First-principles data

1. ScGaAl2N4 (space group P2/m): PBE atomic volume 9.6 A^3/atom